Relaxed structures from a DFT study of these cases:
- tricarbonyl(1,3-cyclohexadiene)ruthenium adsorbed on a full inhibitor layer of 3-hexyne (bound by hexyne → C6H9* + ½ H2; 2.7 per nm²) on bare Cu(111)
- the reaction Ru(chd)(CO)3 → Ru(chd)(CO)2* + CO* (Ru(chd)(CO)3 = tricarbonyl(1,3-cyclohexadiene)ruthenium) at a full inhibitor layer of 3-hexyne (bound by hexyne → C6H9* + ½ H2; 2.7 per nm²) on bare Cu(111)
- tricarbonyl(1,3-cyclohexadiene)ruthenium adsorbed on a full inhibitor layer of 3-hexyne (bound by hexyne → C6H9* + ½ H2; 2.7 per nm²), less one molecule per cell, on bare Cu(111)
- the reaction Ru(chd)(CO)3 → Ru(chd)(CO)2* + CO* (Ru(chd)(CO)3 = tricarbonyl(1,3-cyclohexadiene)ruthenium) at a full inhibitor layer of 3-hexyne (bound by hexyne → C6H9* + ½ H2; 2.7 per nm²), less one molecule per cell, on bare Cu(111)
- the reaction Ru(chd)(CO)3 → Ru(CO)3* + chd* (Ru(chd)(CO)3 = tricarbonyl(1,3-cyclohexadiene)ruthenium) at a full inhibitor layer of 3-hexyne (bound by hexyne → C6H9* + ½ H2; 2.7 per nm²), less one molecule per cell, on bare Cu(111)

They can include metastable forms and reference structures, such as a clean host or a free molecule. Learned potentials proposed many of the starting structures, and made any amorphous part.

A slab (C33Cu108H44O3Ru), relaxed in r2SCAN+rVV10 with the first 54 atoms held:
189
Lattice="13.0813 0 0 -6.5407 11.3288 0 0 0 30" pbc="T T F"
Cu 2.907 0 6
Cu 7.267 0 6
Cu 11.628 0 6
Cu 0.727 1.259 6
Cu 5.087 1.259 6
Cu 9.448 1.259 6
Cu -1.454 2.518 6
Cu 2.907 2.518 6
Cu 7.267 2.518 6
Cu 0.727 3.776 6
Cu 5.087 3.776 6
Cu 9.448 3.776 6
Cu -1.454 5.035 6
Cu 2.907 5.035 6
Cu 7.267 5.035 6
Cu -3.634 6.294 6
Cu 0.727 6.294 6
Cu 5.087 6.294 6
Cu -1.454 7.553 6
Cu 2.907 7.553 6
Cu 7.267 7.553 6
Cu -3.634 8.811 6
Cu 0.727 8.811 6
Cu 5.087 8.811 6
Cu -5.814 10.07 6
Cu -1.453 10.07 6
Cu 2.907 10.07 6
Cu 1.454 0 8.056
Cu 5.814 0 8.056
Cu 10.174 0 8.056
Cu -0.727 1.259 8.056
Cu 3.634 1.259 8.056
Cu 7.994 1.259 8.056
Cu 1.454 2.518 8.056
Cu 5.814 2.518 8.056
Cu 10.174 2.518 8.056
Cu -0.727 3.776 8.056
Cu 3.634 3.776 8.056
Cu 7.994 3.776 8.056
Cu -2.907 5.035 8.056
Cu 1.454 5.035 8.056
Cu 5.814 5.035 8.056
Cu -0.727 6.294 8.056
Cu 3.634 6.294 8.056
Cu 7.994 6.294 8.056
Cu -2.907 7.553 8.056
Cu 1.454 7.553 8.056
Cu 5.814 7.553 8.056
Cu -5.087 8.811 8.056
Cu -0.727 8.811 8.056
Cu 3.634 8.811 8.056
Cu -2.907 10.07 8.056
Cu 1.454 10.07 8.056
Cu 5.814 10.07 8.056
Cu -4.364 10.056 10.042
Cu 8.715 0.019 10.116
Cu 2.145 1.221 10.127
Cu 10.913 1.241 10.113
Cu 6.535 1.258 10.085
Cu 0.003 2.522 10.105
Cu 4.363 2.472 10.094
Cu 8.741 2.494 10.104
Cu 2.163 3.747 10.073
Cu -2.162 3.768 10.125
Cu 6.533 3.797 10.086
Cu -0.007 5.035 10.136
Cu 4.315 5.017 10.106
Cu 8.696 5.037 10.085
Cu -2.171 6.273 10.095
Cu 2.159 6.276 10.077
Cu 6.515 6.297 10.092
Cu 4.367 7.537 10.095
Cu 8.708 7.551 10.102
Cu -2.183 8.838 10.111
Cu 2.158 8.817 10.074
Cu 4.394 10.048 10.13
Cu -0.002 10.077 10.128
Cu -2.201 11.315 10.106
Cu 6.538 11.29 10.112
Cu 0.021 7.562 10.151
Cu 6.542 8.779 10.167
Cu 2.868 7.552 12.029
Cu 2.941 10.061 12.04
Cu 2.918 2.453 12.092
Cu 7.271 2.581 12.069
Cu 5.051 3.694 12.083
Cu 9.43 3.83 12.078
Cu 4.965 6.154 12.145
Cu -3.608 6.278 12.1
Cu -1.469 7.586 12.079
Cu 7.349 0.133 12.169
Cu 0.666 1.233 12.184
Cu 5.096 1.203 12.189
Cu 9.501 1.298 12.225
Cu -1.433 2.581 12.155
Cu 0.769 3.702 12.168
Cu 2.814 4.998 12.152
Cu 7.231 5.061 12.166
Cu 0.723 6.417 12.237
Cu 7.342 7.495 12.235
Cu -3.624 8.761 12.159
Cu -5.77 10.017 12.165
Cu -1.529 10.07 12.216
Cu 5.122 11.204 12.231
Cu -3.68 11.324 12.181
Cu -1.448 5.054 12.259
Cu 5.071 8.735 12.256
Cu 0.754 8.894 12.255
C -4.278 9.978 13.556
C 12.322 1.293 13.71
C 1.426 5.024 13.693
C 0.083 5.113 13.75
C 6.406 6.271 13.664
C 5.525 7.291 13.745
C -0.697 11.26 13.717
C 10.981 1.214 13.755
C 0.277 10.326 13.758
C 9.725 1.266 14.341
C -1.153 4.915 14.364
H 3.762 8.211 14.424
C 4.846 8.304 14.385
C 1.006 9.327 14.371
H 2.086 9.466 14.41
H -2.01 6.91 14.495
H 9.269 0.317 14.619
H 9.587 3.401 14.601
H 7.332 4.575 14.613
H 5.254 1.725 14.743
H -1.331 3.899 14.711
O -4.242 9.974 14.74
H 0.892 2.036 14.833
H 3.121 4.292 14.769
C 2.301 4.998 14.943
C 6.726 5.438 14.898
H 0.621 0.335 15.018
C 5.365 0.658 14.968
C 0.098 1.294 14.971
H 8.112 2.524 15.003
C -1.976 5.966 15.043
H 2.784 5.981 15.019
C 9.201 2.484 15.056
H 4.346 0.298 15.158
H -2.994 5.617 15.199
H 0.758 7.344 15.197
H 6.544 9.325 15.232
H 5.042 10.261 15.24
H 5.788 5.042 15.306
H -0.663 8.387 15.321
C 0.424 8.37 15.365
C 5.464 9.262 15.361
H 8.297 6.794 15.463
C 7.465 6.268 15.936
H 7.255 0.804 16.032
H -1.504 6.2 16.049
H 9.494 2.472 16.114
C 6.232 0.467 16.206
H 1.151 3.661 16.209
C 1.575 4.665 16.238
C -0.645 1.543 16.278
H -1.106 2.532 16.306
H 11.646 0.808 16.44
H 0.759 5.362 16.43
H 6.811 7.017 16.384
H 0.726 8.649 16.382
H 5.257 8.941 16.39
H -0.261 10.749 16.506
H 7.867 5.635 16.731
H -4.152 8.406 16.788
H -1.951 9.474 16.906
H 5.827 1.038 17.044
H 0.048 1.481 17.119
H 2.262 4.719 17.085
C -3.567 8.339 17.698
C -2.287 8.945 17.792
Ru -2.083 6.7 17.955
C -2.32 4.873 18.312
C -0.256 6.794 18.371
O 10.611 3.752 18.543
H 8.202 6.935 18.748
O 0.803 6.952 18.805
C -3.947 7.485 18.754
C -1.82 9.511 19.119
H -0.737 9.646 19.096
H -2.252 10.51 19.253
C -2.932 7.351 19.78
C -2.228 8.592 20.285
H -3.103 6.588 20.532
H -1.351 8.291 20.862
H -2.891 9.118 20.983

A slab (C27Cu108H35O3Ru), relaxed in r2SCAN+rVV10 with the first 54 atoms held:
174
Lattice="13.0813 0 0 -6.5407 11.3288 0 0 0 27.5" pbc="T T F"
Cu 2.907 0 6
Cu 7.267 0 6
Cu 11.628 0 6
Cu 0.727 1.259 6
Cu 5.087 1.259 6
Cu 9.448 1.259 6
Cu -1.454 2.518 6
Cu 2.907 2.518 6
Cu 7.267 2.518 6
Cu 0.727 3.776 6
Cu 5.087 3.776 6
Cu 9.448 3.776 6
Cu -1.454 5.035 6
Cu 2.907 5.035 6
Cu 7.267 5.035 6
Cu -3.634 6.294 6
Cu 0.727 6.294 6
Cu 5.087 6.294 6
Cu -1.454 7.553 6
Cu 2.907 7.553 6
Cu 7.267 7.553 6
Cu -3.634 8.811 6
Cu 0.727 8.811 6
Cu 5.087 8.811 6
Cu -5.814 10.07 6
Cu -1.453 10.07 6
Cu 2.907 10.07 6
Cu 1.454 0 8.055
Cu 5.814 0 8.055
Cu 10.174 0 8.055
Cu -0.727 1.259 8.055
Cu 3.634 1.259 8.055
Cu 7.994 1.259 8.055
Cu 1.454 2.518 8.055
Cu 5.814 2.518 8.055
Cu 10.174 2.518 8.055
Cu -0.727 3.776 8.055
Cu 3.634 3.776 8.055
Cu 7.994 3.776 8.055
Cu -2.907 5.035 8.055
Cu 1.454 5.035 8.055
Cu 5.814 5.035 8.055
Cu -0.727 6.294 8.055
Cu 3.634 6.294 8.055
Cu 7.994 6.294 8.055
Cu -2.907 7.553 8.055
Cu 1.454 7.553 8.055
Cu 5.814 7.553 8.055
Cu -5.087 8.811 8.055
Cu -0.727 8.811 8.055
Cu 3.634 8.811 8.055
Cu -2.907 10.07 8.055
Cu 1.454 10.07 8.055
Cu 5.814 10.07 8.055
Cu 4.366 0.001 10.098
Cu 2.191 1.231 10.096
Cu 6.511 1.238 10.111
Cu 10.891 1.231 10.135
Cu 0.003 2.506 10.121
Cu 4.373 2.531 10.128
Cu 8.745 2.487 10.1
Cu -2.15 3.765 10.117
Cu 2.161 3.761 10.093
Cu 6.536 3.773 10.069
Cu 0.008 5.027 10.125
Cu 4.314 5.037 10.121
Cu 8.705 5.009 10.102
Cu -2.172 6.266 10.07
Cu 2.17 6.282 10.076
Cu 6.53 6.277 10.124
Cu 0.006 7.534 10.091
Cu 4.36 7.523 10.113
Cu 8.688 7.537 10.099
Cu -2.193 8.805 10.071
Cu 2.179 8.83 10.075
Cu 6.534 8.774 10.11
Cu -4.357 10.075 10.093
Cu -0.025 10.084 10.102
Cu 4.352 10.068 10.099
Cu 6.502 11.301 10.1
Cu 8.697 0.025 10.179
Cu 7.28 2.5 12.041
Cu 0.754 1.172 12.081
Cu 2.891 2.514 12.095
Cu 9.486 3.759 12.095
Cu 7.348 4.961 12.147
Cu -3.595 6.263 12.07
Cu -1.467 7.55 12.061
Cu 2.876 7.591 12.074
Cu -3.661 8.756 12.096
Cu 0.728 8.831 12.072
Cu 5.07 8.79 12.096
Cu -5.774 10.034 12.088
Cu 2.878 10.103 12.143
Cu 7.234 -0.001 12.248
Cu 5.061 1.381 12.226
Cu 11.656 2.442 12.156
Cu 0.713 3.646 12.225
Cu 5.099 3.853 12.155
Cu 2.803 5.03 12.2
Cu -1.436 5.054 12.198
Cu 4.984 6.309 12.219
Cu 0.756 6.413 12.171
Cu 7.264 7.532 12.245
Cu -1.52 9.962 12.154
Cu -3.588 11.312 12.192
Cu 9.476 1.293 12.35
Cu 5.1 11.257 12.26
C 0.023 4.922 13.648
C 5.708 0.157 13.695
C 5.952 4.997 13.679
C 1.387 5.084 13.684
C 6.428 6.252 13.75
C -2.175 11.232 13.664
C 4.375 10.339 13.903
C 9.749 2.222 14.152
C 7.093 7.31 14.347
O 4.408 9.205 14.316
H 0.781 0.503 14.448
C -1.118 5.245 14.369
C 0.346 11.241 14.379
H -1.887 4.497 14.532
H 7.522 0.754 14.643
O 9.18 3.159 14.613
H 6.486 8.174 14.604
H -0.038 2.89 14.705
H 6.124 3.164 14.735
H 8.945 6.28 14.733
H 3.701 6.442 14.66
H -0.073 9.166 14.683
H -3.893 10.674 14.839
Ru 11 0.804 14.858
C 5.675 4.149 14.911
H -1.929 7.204 14.855
H 2.928 1.858 14.971
H 4.598 3.963 14.962
H -4.065 8.034 14.987
H 1.603 9.612 15.038
C -2.917 11.142 14.992
C 2.034 5.102 15.063
C 8.387 7.148 15.097
C 0.565 9.944 15.108
H 2.673 4.22 15.166
C -1.182 6.488 15.214
H -0.216 6.994 15.223
H 2.239 7.26 15.185
C 0.11 0.784 15.256
C 2.846 6.363 15.336
C -0.357 2.117 15.389
C 3.453 1.178 15.65
H -2.343 10.48 15.654
H 1.245 4.999 15.819
H 4.426 1.617 15.882
H 6.228 10.119 15.926
C 9.702 0.28 16.112
C 6.053 11.172 16.133
C 6.182 4.724 16.226
H 7.271 4.784 16.222
H -1.451 6.228 16.244
H 8.191 7.003 16.167
H 0.327 10.051 16.173
C 11.726 2.302 16.382
H 11.196 3.251 16.384
H 5.781 5.723 16.404
H 3.217 6.369 16.364
H 2.874 1.101 16.573
O 9.059 0.032 17.033
H 5.882 4.081 17.056
C 12.379 0.196 17.585
C 11.873 1.64 17.732
H 5.133 10.82 18.032
H 0.245 0.062 18.121
H 10.919 1.665 18.261
H -0.509 2.234 18.332

A slab (C27Cu108H35O3Ru), relaxed in r2SCAN+rVV10 with the first 54 atoms held:
174
Lattice="13.0813 0 0 -6.5407 11.3288 0 0 0 27.5" pbc="T T F"
Cu 2.907 0 6
Cu 7.267 0 6
Cu 11.628 0 6
Cu 0.727 1.259 6
Cu 5.087 1.259 6
Cu 9.448 1.259 6
Cu -1.454 2.518 6
Cu 2.907 2.518 6
Cu 7.267 2.518 6
Cu 0.727 3.776 6
Cu 5.087 3.776 6
Cu 9.448 3.776 6
Cu -1.454 5.035 6
Cu 2.907 5.035 6
Cu 7.267 5.035 6
Cu -3.634 6.294 6
Cu 0.727 6.294 6
Cu 5.087 6.294 6
Cu -1.454 7.553 6
Cu 2.907 7.553 6
Cu 7.267 7.553 6
Cu -3.634 8.811 6
Cu 0.727 8.811 6
Cu 5.087 8.811 6
Cu -5.814 10.07 6
Cu -1.453 10.07 6
Cu 2.907 10.07 6
Cu 1.454 0 8.055
Cu 5.814 0 8.055
Cu 10.174 0 8.055
Cu -0.727 1.259 8.055
Cu 3.634 1.259 8.055
Cu 7.994 1.259 8.055
Cu 1.454 2.518 8.055
Cu 5.814 2.518 8.055
Cu 10.174 2.518 8.055
Cu -0.727 3.776 8.055
Cu 3.634 3.776 8.055
Cu 7.994 3.776 8.055
Cu -2.907 5.035 8.055
Cu 1.454 5.035 8.055
Cu 5.814 5.035 8.055
Cu -0.727 6.294 8.055
Cu 3.634 6.294 8.055
Cu 7.994 6.294 8.055
Cu -2.907 7.553 8.055
Cu 1.454 7.553 8.055
Cu 5.814 7.553 8.055
Cu -5.087 8.811 8.055
Cu -0.727 8.811 8.055
Cu 3.634 8.811 8.055
Cu -2.907 10.07 8.055
Cu 1.454 10.07 8.055
Cu 5.814 10.07 8.055
Cu 4.37 -0.001 10.105
Cu 2.197 1.23 10.103
Cu 6.522 1.247 10.123
Cu 10.902 1.241 10.071
Cu 0.02 2.509 10.114
Cu 4.382 2.529 10.13
Cu 8.733 2.506 10.071
Cu -2.155 3.779 10.109
Cu 2.164 3.764 10.092
Cu 6.536 3.775 10.072
Cu 0 5.023 10.149
Cu 4.316 5.039 10.127
Cu 8.705 5.016 10.11
Cu -2.17 6.262 10.095
Cu 2.171 6.291 10.088
Cu 6.528 6.276 10.14
Cu 0 7.531 10.101
Cu 4.359 7.525 10.118
Cu 8.69 7.528 10.116
Cu -2.191 8.807 10.086
Cu 2.168 8.815 10.072
Cu 6.542 8.773 10.11
Cu -4.354 10.067 10.109
Cu -0.028 10.086 10.12
Cu 4.354 10.06 10.072
Cu 2.142 11.321 10.116
Cu 6.533 11.301 10.076
Cu 0.761 1.167 12.101
Cu 9.47 1.25 12.103
Cu 11.634 2.444 12.089
Cu 2.908 2.512 12.087
Cu 7.314 2.518 12.063
Cu 9.486 3.732 12.117
Cu -3.601 6.252 12.101
Cu -1.471 7.543 12.086
Cu 2.881 7.62 12.112
Cu -3.668 8.754 12.113
Cu 0.722 8.827 12.082
Cu 5.051 8.844 12.102
Cu -5.801 10.048 12.115
Cu 2.906 10.083 12.115
Cu 5.095 11.297 12.111
Cu 7.281 0.006 12.244
Cu 5.081 1.367 12.226
Cu 0.717 3.622 12.244
Cu 5.11 3.857 12.158
Cu 2.798 5.034 12.186
Cu 7.352 4.959 12.176
Cu 4.955 6.333 12.231
Cu 0.749 6.403 12.181
Cu -1.51 9.97 12.193
Cu -3.569 11.308 12.197
Cu -1.452 5.022 12.267
Cu 7.239 7.544 12.263
C 0.037 4.833 13.712
C 5.949 5.029 13.686
C 1.381 5.097 13.678
C -2.066 11.284 13.701
C 5.8 0.203 13.787
C 6.302 6.328 13.778
C 7.038 0.106 14.385
H 11.708 2.167 14.42
C -1.115 5.053 14.442
C 6.938 7.394 14.384
H 0.686 0.684 14.592
H 7.591 1.029 14.557
H -1.787 4.222 14.635
H 6.351 8.296 14.555
H 10.068 0.328 14.701
H 4.789 3.549 14.731
H 3.09 7.115 14.704
H -3.941 10.908 14.677
H -0.837 7.153 14.821
H 6.509 3.421 14.923
C 5.69 4.15 14.902
H 8.713 6.317 14.906
H 0.337 9.353 14.895
H 1.989 9.967 14.925
C -2.943 11.264 14.948
H 3.063 4.654 14.956
C 2.116 5.195 15.009
H -4.211 8.077 15.05
C 11.895 1.458 15.227
C 8.193 7.232 15.195
C 0.949 10.22 15.152
H 3.468 0.967 15.297
C -1.286 6.276 15.297
C 10.915 0.425 15.374
C 2.386 6.647 15.401
H 1.467 7.234 15.384
C 0.267 1.162 15.492
H -2.336 6.49 15.486
H 0.815 2.1 15.616
H -2.172 9.381 15.69
H 1.509 4.712 15.785
O 8.803 3.736 15.963
C -2.371 10.39 16.06
C 5.61 4.884 16.232
H 4.871 5.686 16.198
H 0.871 10.394 16.232
H -0.794 6.128 16.268
H 7.956 7.168 16.265
C 9.525 2.966 16.418
H 2.807 6.699 16.408
H -5.671 10.623 16.433
H -1.437 10.8 16.444
H 6.573 5.324 16.489
C 4.505 10.968 16.542
C 0.422 0.255 16.721
H 3.758 10.233 16.817
H -3.078 10.318 16.889
H 5.331 4.194 17.031
Ru 10.807 1.747 17.133
C 5.62 11.316 17.374
H 1.099 0.702 17.452
C -1.022 3.039 17.758
O -0.209 3.789 18.062
H 5.662 10.839 18.349
C 9.793 1.437 18.731
O 9.206 1.244 19.696

A slab (C18Cu108H27), relaxed in r2SCAN+rVV10 with the first 54 atoms held:
153
Lattice="13.0813 0 0 -6.5407 11.3288 0 0 0 25" pbc="T T F"
Cu 2.907 0 6
Cu 7.267 0 6
Cu 11.628 0 6
Cu 0.727 1.259 6
Cu 5.087 1.259 6
Cu 9.448 1.259 6
Cu -1.454 2.518 6
Cu 2.907 2.518 6
Cu 7.267 2.518 6
Cu 0.727 3.776 6
Cu 5.087 3.776 6
Cu 9.448 3.776 6
Cu -1.454 5.035 6
Cu 2.907 5.035 6
Cu 7.267 5.035 6
Cu -3.634 6.294 6
Cu 0.727 6.294 6
Cu 5.087 6.294 6
Cu -1.454 7.553 6
Cu 2.907 7.553 6
Cu 7.267 7.553 6
Cu -3.634 8.811 6
Cu 0.727 8.811 6
Cu 5.087 8.811 6
Cu -5.814 10.07 6
Cu -1.453 10.07 6
Cu 2.907 10.07 6
Cu 1.454 0 8.056
Cu 5.814 0 8.056
Cu 10.174 0 8.056
Cu -0.727 1.259 8.056
Cu 3.634 1.259 8.056
Cu 7.994 1.259 8.056
Cu 1.454 2.518 8.056
Cu 5.814 2.518 8.056
Cu 10.174 2.518 8.056
Cu -0.727 3.776 8.056
Cu 3.634 3.776 8.056
Cu 7.994 3.776 8.056
Cu -2.907 5.035 8.056
Cu 1.454 5.035 8.056
Cu 5.814 5.035 8.056
Cu -0.727 6.294 8.056
Cu 3.634 6.294 8.056
Cu 7.994 6.294 8.056
Cu -2.907 7.553 8.056
Cu 1.454 7.553 8.056
Cu 5.814 7.553 8.056
Cu -5.087 8.811 8.056
Cu -0.727 8.811 8.056
Cu 3.634 8.811 8.056
Cu -2.907 10.07 8.056
Cu 1.454 10.07 8.056
Cu 5.814 10.07 8.056
Cu 4.366 -0.001 10.104
Cu 2.19 1.23 10.106
Cu 6.522 1.247 10.12
Cu 10.9 1.24 10.079
Cu 0.015 2.506 10.115
Cu 4.381 2.53 10.125
Cu 8.736 2.502 10.074
Cu -2.152 3.774 10.111
Cu 2.163 3.762 10.087
Cu 6.536 3.773 10.069
Cu 0 5.021 10.147
Cu 4.318 5.039 10.125
Cu 8.708 5.014 10.107
Cu -2.169 6.26 10.095
Cu 2.17 6.292 10.084
Cu 6.528 6.275 10.138
Cu 0 7.529 10.101
Cu 4.359 7.526 10.115
Cu 8.689 7.527 10.115
Cu -2.191 8.808 10.089
Cu 2.167 8.819 10.073
Cu 6.541 8.774 10.11
Cu -4.356 10.067 10.11
Cu -0.031 10.086 10.119
Cu 4.354 10.063 10.078
Cu 2.143 11.323 10.122
Cu 6.53 11.3 10.081
Cu 0.75 1.167 12.115
Cu 9.475 1.247 12.126
Cu 11.635 2.436 12.109
Cu 2.91 2.513 12.083
Cu 7.318 2.516 12.06
Cu 9.488 3.732 12.115
Cu -3.601 6.252 12.1
Cu -1.472 7.544 12.086
Cu 2.878 7.618 12.108
Cu -3.671 8.753 12.114
Cu 0.718 8.825 12.079
Cu 5.049 8.843 12.1
Cu 7.277 10.048 12.117
Cu 2.905 10.083 12.123
Cu 5.094 11.3 12.135
Cu 7.275 0.006 12.239
Cu 5.079 1.369 12.211
Cu 0.721 3.614 12.229
Cu 5.114 3.857 12.159
Cu 2.801 5.033 12.169
Cu 7.355 4.955 12.166
Cu 4.95 6.332 12.23
Cu 0.745 6.399 12.181
Cu -1.513 9.976 12.2
Cu -3.579 11.308 12.196
Cu -1.452 5.018 12.265
Cu 7.238 7.54 12.26
C 4.442 0.002 13.695
C 0.052 4.822 13.707
C 5.973 5.021 13.682
C 1.391 5.079 13.66
C 5.776 0.171 13.783
C 6.277 6.337 13.767
C 7.021 0.09 14.368
C -1.118 4.983 14.423
C 6.922 7.392 14.384
H 6.363 8.313 14.536
H 7.549 1.023 14.554
H -1.729 4.106 14.62
H 4.92 3.465 14.737
H 2.97 7.153 14.729
H -4.011 11.155 14.677
H -0.909 7.089 14.813
H 0.46 9.305 14.773
C 3.572 0.027 14.948
H 6.644 3.475 14.941
C 5.769 4.138 14.908
H 3.137 4.685 14.864
C 2.157 5.154 14.974
H 8.635 6.251 14.967
H -4.2 8.002 15.037
H 2.043 10.068 14.985
C 0.969 10.209 15.119
C 8.159 7.203 15.215
C -1.358 6.203 15.269
H 3.591 1.044 15.356
H -2.421 6.396 15.405
C 2.336 6.6 15.431
H 1.376 7.116 15.485
H -2.403 9.355 15.542
H 1.609 4.586 15.735
C -2.495 10.348 15.99
C 5.617 4.871 16.234
H 4.826 5.619 16.183
H 0.776 10.321 16.194
H -0.913 6.069 16.263
H 7.914 7.203 16.285
H 2.799 6.639 16.42
H -1.52 10.627 16.39
H 6.539 5.384 16.508
H -3.202 10.289 16.82
H 5.373 4.166 17.031

A slab (C18Cu108H27), relaxed in r2SCAN+rVV10 with the first 54 atoms held:
153
Lattice="13.0813 0 0 -6.5407 11.3288 0 0 0 25" pbc="T T F"
Cu 2.907 0 6
Cu 7.267 0 6
Cu 11.628 0 6
Cu 0.727 1.259 6
Cu 5.087 1.259 6
Cu 9.448 1.259 6
Cu -1.454 2.518 6
Cu 2.907 2.518 6
Cu 7.267 2.518 6
Cu 0.727 3.776 6
Cu 5.087 3.776 6
Cu 9.448 3.776 6
Cu -1.454 5.035 6
Cu 2.907 5.035 6
Cu 7.267 5.035 6
Cu -3.634 6.294 6
Cu 0.727 6.294 6
Cu 5.087 6.294 6
Cu -1.454 7.553 6
Cu 2.907 7.553 6
Cu 7.267 7.553 6
Cu -3.634 8.811 6
Cu 0.727 8.811 6
Cu 5.087 8.811 6
Cu -5.814 10.07 6
Cu -1.453 10.07 6
Cu 2.907 10.07 6
Cu 1.454 0 8.056
Cu 5.814 0 8.056
Cu 10.174 0 8.056
Cu -0.727 1.259 8.056
Cu 3.634 1.259 8.056
Cu 7.994 1.259 8.056
Cu 1.454 2.518 8.056
Cu 5.814 2.518 8.056
Cu 10.174 2.518 8.056
Cu -0.727 3.776 8.056
Cu 3.634 3.776 8.056
Cu 7.994 3.776 8.056
Cu -2.907 5.035 8.056
Cu 1.454 5.035 8.056
Cu 5.814 5.035 8.056
Cu -0.727 6.294 8.056
Cu 3.634 6.294 8.056
Cu 7.994 6.294 8.056
Cu -2.907 7.553 8.056
Cu 1.454 7.553 8.056
Cu 5.814 7.553 8.056
Cu -5.087 8.811 8.056
Cu -0.727 8.811 8.056
Cu 3.634 8.811 8.056
Cu -2.907 10.07 8.056
Cu 1.454 10.07 8.056
Cu 5.814 10.07 8.056
Cu 2.167 1.239 10.075
Cu 10.898 1.232 10.076
Cu 6.533 1.262 10.07
Cu 0.005 2.502 10.104
Cu 8.731 2.504 10.084
Cu 4.366 2.552 10.088
Cu -2.159 3.775 10.109
Cu 2.164 3.761 10.078
Cu 6.536 3.771 10.086
Cu -0.006 5.022 10.141
Cu 4.325 5.038 10.124
Cu 8.709 5.017 10.11
Cu 2.164 6.298 10.082
Cu 6.537 6.27 10.139
Cu 4.357 7.526 10.1
Cu -2.172 8.792 10.1
Cu 2.136 8.819 10.108
Cu 6.546 8.761 10.12
Cu -4.351 10.031 10.117
Cu 4.356 10.046 10.08
Cu -0.019 10.059 10.103
Cu -2.191 11.325 10.078
Cu 2.182 11.313 10.079
Cu 6.533 11.288 10.08
Cu -2.153 6.274 10.151
Cu -0.01 7.544 10.186
Cu 8.716 7.542 10.156
Cu 2.877 0.021 12.106
Cu 7.292 0.05 12.069
Cu 0.724 1.165 12.118
Cu 9.465 1.233 12.136
Cu 5.101 1.317 12.074
Cu 11.622 2.413 12.088
Cu 2.935 2.477 12.072
Cu 7.302 2.478 12.111
Cu 9.481 3.711 12.12
Cu 2.811 5.028 12.135
Cu 9.469 6.216 12.117
Cu 2.861 7.611 12.089
Cu 5.052 8.82 12.111
Cu 7.277 10.022 12.122
Cu 2.907 10.084 12.13
Cu -1.489 10.215 12.127
Cu 5.093 11.279 12.133
Cu 0.738 3.602 12.176
Cu 5.102 3.824 12.189
Cu 7.347 4.914 12.184
Cu 0.746 6.333 12.203
Cu 4.931 6.338 12.206
Cu -3.588 8.79 12.233
Cu -1.453 4.959 12.301
Cu -1.491 7.499 12.253
Cu 7.271 7.502 12.271
Cu 0.715 8.862 12.255
C 5.914 4.946 13.687
C 1.381 4.972 13.676
C 6.244 6.29 13.666
C -2.133 9.024 13.696
C -0.78 9.021 13.719
C 0.067 4.704 13.785
C 0.443 9.197 14.349
C -1.139 4.609 14.438
C 6.993 7.182 14.419
H -1.577 3.615 14.515
H 0.774 10.227 14.482
H 3.647 0.219 14.641
H 4.558 2.55 14.623
H 3.103 4.133 14.598
H 6.605 8.181 14.605
H 6.291 2.259 14.694
C 2.324 4.852 14.867
H 0.841 7.166 14.941
H -3.936 9.31 14.856
H 8.409 5.685 14.96
H 2.843 5.811 14.973
C -2.856 9.414 14.988
C 5.476 2.831 15.15
C 5.748 4.322 15.071
H -1.46 6.652 15.063
C 1.091 8.181 15.245
H 2.177 8.288 15.231
C 8.095 6.674 15.298
H -4.114 7.322 15.279
C -1.643 5.635 15.411
C -2.545 10.846 15.406
H -1.472 11 15.535
H 6.67 4.535 15.624
H 4.962 4.875 15.597
H -2.71 5.514 15.569
H -2.548 8.722 15.782
H 1.115 3.51 16.07
H 5.378 2.515 16.192
C 1.683 4.436 16.183
H 7.765 6.596 16.342
H 0.751 8.323 16.279
H -3.048 11.089 16.345
H -1.148 5.511 16.381
H 1.006 5.206 16.556
H 2.454 4.273 16.939
